compound  space group  method  result
Zr2ZnSb3  P-4m2  Eliashberg theory (on r2SCAN's linear response, with PBEsol's spin-orbit correction)  product of λ and the phonons' mean square energy in r2SCAN, with any correction for spin-orbit coupling 107 meV²; logarithmic mean energy of the phonons that couple in r2SCAN, with any correction for spin-orbit coupling 12.8 meV
Zr$_2$Ni$_6$Cu  C2/m, #12  r2SCAN  product of λ and the phonons' mean square energy in r2SCAN, with any correction for spin-orbit coupling 102 meV²; logarithmic mean energy of the phonons that couple 18.8 meV
SrPd4Al8  I4/mmm  r2SCAN  product of λ and the phonons' mean square energy in r2SCAN, with any correction for spin-orbit coupling 149 meV²; logarithmic mean energy of the phonons that couple in r2SCAN, with any correction for spin-orbit coupling 19.2 meV
Sc$_3$SiSe$_2$  C2/c, #15  r2SCAN  product of λ and the phonons' mean square energy in r2SCAN, with any correction for spin-orbit coupling 147 meV²; logarithmic mean energy of the phonons that couple 22.9 meV
Sc5ZrN4  C2/m  r2SCAN  product of λ and the phonons' mean square energy in r2SCAN, with any correction for spin-orbit coupling 457 meV²; logarithmic mean energy of the phonons that couple in r2SCAN, with any correction for spin-orbit coupling 38.2 meV
Hf$_2$AsTe$_2$  R$\bar{3}$m, #166  Eliashberg theory (on r2SCAN's linear response, with PBEsol's spin-orbit correction)  product of λ and the phonons' mean square energy in r2SCAN, with any correction for spin-orbit coupling 77 meV²; logarithmic mean energy of the phonons that couple in r2SCAN, with any correction for spin-orbit coupling 11.5 meV
Y$_3$GaSe$_2$  Immm, #71  r2SCAN  product of λ and the phonons' mean square energy in r2SCAN, with any correction for spin-orbit coupling 51 meV²; logarithmic mean energy of the phonons that couple 16.4 meV
Zr6RhBi2  P-62m  Eliashberg theory (on r2SCAN's linear response, with PBEsol's spin-orbit correction)  product of λ and the phonons' mean square energy in r2SCAN, with any correction for spin-orbit coupling 101 meV²; logarithmic mean energy of the phonons that couple in r2SCAN, with any correction for spin-orbit coupling 13.2 meV
LuPtIn  P$\bar{6}$2m, #189  Eliashberg theory (on r2SCAN's linear response, with PBEsol's spin-orbit correction)  product of λ and the phonons' mean square energy in r2SCAN, with any correction for spin-orbit coupling 71 meV²; logarithmic mean energy of the phonons that couple in r2SCAN, with any correction for spin-orbit coupling 9.8 meV
Ta2Nb2C3  C2/m  Eliashberg theory (on r2SCAN's linear response, with PBEsol's spin-orbit correction)  product of λ and the phonons' mean square energy in r2SCAN, with any correction for spin-orbit coupling 722 meV²; logarithmic mean energy of the phonons that couple in r2SCAN, with any correction for spin-orbit coupling 26.5 meV
CaCo$_2$Si$_2$  I4/mmm, #139  r2SCAN  product of λ and the phonons' mean square energy in r2SCAN, with any correction for spin-orbit coupling 183 meV²; logarithmic mean energy of the phonons that couple in r2SCAN, with any correction for spin-orbit coupling 27.4 meV
YO  R$\bar{3}$m, #166  r2SCAN  product of λ and the phonons' mean square energy in r2SCAN, with any correction for spin-orbit coupling 92 meV²; logarithmic mean energy of the phonons that couple in r2SCAN, with any correction for spin-orbit coupling 16.2 meV; thermodynamic critical field at 0 K 0 mT
Na2Ba3Pd  Cmmm  r2SCAN  product of λ and the phonons' mean square energy in r2SCAN, with any correction for spin-orbit coupling 12 meV²; logarithmic mean energy of the phonons that couple in r2SCAN, with any correction for spin-orbit coupling 4.3 meV
ScAg$_5$  P$\bar{6}$2m, #189  r2SCAN  product of λ and the phonons' mean square energy in r2SCAN, with any correction for spin-orbit coupling 81 meV²; logarithmic mean energy of the phonons that couple 11.8 meV
ordered Sc$_{1.5}$In$_{0.5}$N  P6$_3$/mmc, #194  r2SCAN  product of λ and the phonons' mean square energy in r2SCAN, with any correction for spin-orbit coupling 358 meV²; logarithmic mean energy of the phonons that couple in r2SCAN, with any correction for spin-orbit coupling 24.1 meV
Zr$_5$Pb$_3$O  P6$_3$/mcm, #193  Eliashberg theory (on r2SCAN's linear response, with PBEsol's spin-orbit correction)  product of λ and the phonons' mean square energy in r2SCAN, with any correction for spin-orbit coupling 411 meV²; logarithmic mean energy of the phonons that couple in r2SCAN, with any correction for spin-orbit coupling 15.5 meV
Sc$_5$NbN$_4$  C2/m, #12  r2SCAN  product of λ and the phonons' mean square energy in r2SCAN, with any correction for spin-orbit coupling 409 meV²; logarithmic mean energy of the phonons that couple in r2SCAN, with any correction for spin-orbit coupling 28.2 meV
Zr6PtBi2  P-62m  Eliashberg theory (on r2SCAN's linear response, with PBEsol's spin-orbit correction)  product of λ and the phonons' mean square energy in r2SCAN, with any correction for spin-orbit coupling 95 meV²; logarithmic mean energy of the phonons that couple in r2SCAN, with any correction for spin-orbit coupling 12.9 meV
HoRu₂Si₂  I4/mmm, no. 139  r2SCAN  product of λ and the phonons' mean square energy in r2SCAN, with any correction for spin-orbit coupling 211 meV²; logarithmic mean energy of the phonons that couple in r2SCAN, with any correction for spin-orbit coupling 19.3 meV
Sc$_3$Se$_2$S$_2$  C2/m, #12  r2SCAN  product of λ and the phonons' mean square energy in r2SCAN, with any correction for spin-orbit coupling 153 meV²; logarithmic mean energy of the phonons that couple in r2SCAN, with any correction for spin-orbit coupling 22.3 meV
B27 TiSi  -  r2SCAN  product of λ and the phonons' mean square energy in r2SCAN, with any correction for spin-orbit coupling 141 meV²; logarithmic mean energy of the phonons that couple 30.0 meV
ZnSc$_2$O$_2$  I4/mmm, #139  r2SCAN  product of λ and the phonons' mean square energy in r2SCAN, with any correction for spin-orbit coupling 219 meV²; logarithmic mean energy of the phonons that couple in r2SCAN, with any correction for spin-orbit coupling 17.8 meV
MAX-phase V$_2$GaC  -  r2SCAN  product of λ and the phonons' mean square energy in r2SCAN, with any correction for spin-orbit coupling 541 meV²; logarithmic mean energy of the phonons that couple 31.2 meV
Ti$_6$CN$_2$  P4$_2$/mnm, #136  r2SCAN  product of λ and the phonons' mean square energy in r2SCAN, with any correction for spin-orbit coupling 535 meV²; logarithmic mean energy of the phonons that couple in r2SCAN, with any correction for spin-orbit coupling 33.3 meV
Ba$_2$Pd$_7$  R$\bar{3}$m, #166  r2SCAN  product of λ and the phonons' mean square energy in r2SCAN, with any correction for spin-orbit coupling 41 meV²; logarithmic mean energy of the phonons that couple 8.2 meV
Ti$_5$Si$_3$  P6$_3$/mcm, #193  r2SCAN  product of λ and the phonons' mean square energy in r2SCAN, with any correction for spin-orbit coupling 199 meV²; logarithmic mean energy of the phonons that couple in r2SCAN, with any correction for spin-orbit coupling 24.0 meV
MoZn$_3$  Pm$\bar{3}$m, #221  r2SCAN  product of λ and the phonons' mean square energy in r2SCAN, with any correction for spin-orbit coupling 63 meV²; logarithmic mean energy of the phonons that couple in r2SCAN, with any correction for spin-orbit coupling 21.1 meV
ScCo2Si2  I4/mmm  r2SCAN  product of λ and the phonons' mean square energy in r2SCAN, with any correction for spin-orbit coupling 210 meV²; logarithmic mean energy of the phonons that couple in r2SCAN, with any correction for spin-orbit coupling 26.9 meV
Ta$_5$W$_4$  I4/mmm, #139  Eliashberg theory (on r2SCAN's linear response, with PBEsol's spin-orbit correction)  product of λ and the phonons' mean square energy in r2SCAN, with any correction for spin-orbit coupling 126 meV²; logarithmic mean energy of the phonons that couple in r2SCAN, with any correction for spin-orbit coupling 15.8 meV
Y4ZnS3  I4/mmm  r2SCAN  product of λ and the phonons' mean square energy in r2SCAN, with any correction for spin-orbit coupling 90 meV²; logarithmic mean energy of the phonons that couple 19.1 meV
BaPd2Bi  Pmmn  Eliashberg theory (on r2SCAN's linear response, with PBEsol's spin-orbit correction)  product of λ and the phonons' mean square energy in r2SCAN, with any correction for spin-orbit coupling 37 meV²; logarithmic mean energy of the phonons that couple in r2SCAN, with any correction for spin-orbit coupling 6.1 meV
NbSb  Cmcm, #63  Eliashberg theory (on r2SCAN's linear response, with PBEsol's spin-orbit correction)  product of λ and the phonons' mean square energy in r2SCAN, with any correction for spin-orbit coupling 142 meV²; logarithmic mean energy of the phonons that couple in r2SCAN, with any correction for spin-orbit coupling 15.5 meV